We ran r²SCAN on a (20-1) slab of CoV<sub>2</sub>Se<sub>4</sub> (C2/m) (Se termination above VSe) and found that its outward shift δz of outer Se atoms with respect to mid-slab is 0.07 Å.
We ran r2SCAN+rVV10 on a (110) slab of ordered Hg<sub>0.5</sub>Cd<sub>0.5</sub>Te (Pmn2<sub>1</sub>) (HgCdTe<sub>2</sub> termination above HgCdTe<sub>2</sub>) and found that its outward shift δz of outer Te atoms with respect to mid-slab is 0.24 Å, its outward shift δz of outer Hg atoms with respect to mid-slab is -0.70 Å and its outward shift δz of outer Cd atoms with respect to mid-slab is -0.72 Å.
When a (10-14) slab of ordered GeTe<sub>0.5</sub>Se<sub>0.5</sub> (R-3m) (Ge<sub>2</sub>TeSe termination above Ge<sub>2</sub>TeSe) is calculated with r²SCAN, the outward shift δz of outer Ge atoms with respect to mid-slab is -0.10 Å, the outward shift δz of outer Te atoms with respect to mid-slab is 0.13 Å and the outward shift δz of outer Se atoms with respect to mid-slab is -0.02 Å.
When a (10-11) slab of HfTi<sub>2</sub>C<sub>2</sub> (R-3m) (Ti termination above C and Hf) is calculated with r²SCAN, the outward shift δz of outer Ti atoms with respect to mid-slab is -0.46 Å.
When the (20-1) surface of Ta2VC2 (C2/m) (ending in Ta2C2 over V) is calculated with r²SCAN, the outward shift δz of outer C atoms with respect to mid-slab is 0.15 Å and the outward shift δz of outer Ta atoms with respect to mid-slab is -0.10 Å.
When a (001) slab of K<sub>2</sub>MoOCl<sub>5</sub> (Pnma) (Cl termination above OCl and Cl) is calculated with r2SCAN+rVV10, the outward shift δz of outer Cl atoms with respect to mid-slab is -0.10 Å.
We ran r²SCAN on a (0001) slab of Ca<sub>2</sub>RhZn<sub>3</sub> (R-3m) (a half-occupied layer of Rh termination above Ca) and found that its outward shift δz of outer Rh atoms with respect to mid-slab is -0.69 Å.
We ran r²SCAN on a (100) slab of ErTiGe (P4/nmm) (ErTiGe termination above ErTiGe) and found that its outward shift δz of outer Er atoms with respect to mid-slab is -0.03 Å, its outward shift δz of outer Ti atoms with respect to mid-slab is -0.10 Å and its outward shift δz of outer Ge atoms with respect to mid-slab is -0.12 Å.
We ran r2SCAN+rVV10 on orthorhombic Au₂BaGeTe₄ (001) (I222, #23) (AuTe₂ termination above BaGe) and found that its outward shift δz of outer Au atoms with respect to mid-slab is 0.02 Å and its outward shift δz of outer Te atoms with respect to mid-slab is 0.09 Å.
When a (100) slab of Tb<sub>3</sub>Cu<sub>3</sub>Sb<sub>4</sub> (I-43d) (a half-occupied layer of Tb<sub>2</sub>Cu<sub>2</sub> termination above 2 Sb) is calculated with r²SCAN, the outward shift δz of outer Tb atoms with respect to mid-slab is -0.30 Å and the outward shift δz of outer Cu atoms with respect to mid-slab is -0.36 Å.
When the (0001) surface of Ti10Si7 (P-31m) (ending in half a plane of Ti2Si over 3 Si) is calculated with r²SCAN, the outward shift δz of outer Ti atoms with respect to mid-slab is -0.09 Å and the outward shift δz of outer Si atoms with respect to mid-slab is 0.38 Å.
We ran r2SCAN+rVV10 on the (110) surface of Hg4Se3S (Pmn21) (ending in HgS over HgSe) and found that its outward shift δz of outer S atoms with respect to mid-slab is -0.07 Å and its outward shift δz of outer Hg atoms with respect to mid-slab is -0.46 Å.
When a (100) slab of Na<sub>3</sub>Fe(CO<sub>3</sub>)(PO<sub>4</sub>) (P2<sub>1</sub>/m) (O termination above O and NaFeO<sub>2</sub>) is calculated with r2SCAN+U, the outward shift δz of outer O atoms with respect to mid-slab is -0.05 Å.
We ran r²SCAN on a (001) slab of tetragonal spinel LiZnNbO<sub>4</sub> (P4<sub>3</sub>22) (a half-occupied layer of Zn termination above O) and found that its outward shift δz of outer Zn atoms with respect to mid-slab is -0.58 Å.
We ran r2SCAN+U on the (101) surface of Sr2MnMoO6 (I4/m) (ending in half a plane of Mn over O) and found that its outward shift δz of outer Mn atoms with respect to mid-slab is -0.31 Å.
We ran r2SCAN+rVV10 on a (001) slab of RbHgSbSe<sub>3</sub> (P2<sub>1</sub>/c) (Sb termination above Se) and found that its outward shift δz of outer Sb atoms with respect to mid-slab is -0.17 Å.
When the (103) surface of Ba2Mn3Sb2O2 (I4/mmm) (ending in half a plane of MnO over BaMn) is calculated with r²SCAN, the outward shift δz of outer Mn atoms with respect to mid-slab is -0.41 Å and the outward shift δz of outer O atoms with respect to mid-slab is -0.29 Å.
We ran r²SCAN on a (01-12) slab of BiAlF<sub>6</sub> (R-3) (F termination above 2 F) and found that its outward shift δz of outer F atoms with respect to mid-slab is -0.41 Å.
We ran r²SCAN on the (100) surface of CaMg2Au (Cmcm) (ending in CaMg2Au over CaMg2Au) and found that its outward shift δz of outer Ca atoms with respect to mid-slab is -0.09 Å, its outward shift δz of outer Mg atoms with respect to mid-slab is -0.04 Å and its outward shift δz of outer Au atoms with respect to mid-slab is -0.19 Å.
When the (110) surface of Mg3Nb2O8 (C2/m) (ending in half a plane of Mg over O, O, Mg and Nb) is calculated with r²SCAN, the outward shift δz of outer Mg atoms with respect to mid-slab is -0.39 Å.
We ran r²SCAN on a (10-14) slab of CaLa<sub>2</sub>ZrO<sub>6</sub> (R-3) (2 O termination above LaO) and found that its outward shift δz of outer O atoms with respect to mid-slab is -0.35 Å.
We ran r²SCAN on the (100) surface of TlH2PO4 (P21/c) (ending in half a plane of H over O) and found that its outward shift δz of outer H atoms with respect to mid-slab is 0.09 Å.
When the (100) surface of ErAuAl (Pnma) (ending in Er over Al) is calculated with r²SCAN, the outward shift δz of outer Er atoms with respect to mid-slab is -0.31 Å.
When a (101) slab of MoSi2-type Au<sub>2</sub>Al (a half-occupied layer of Al termination above Au) is calculated with r²SCAN, the outward shift δz of outer Al atoms with respect to mid-slab is -0.42 Å.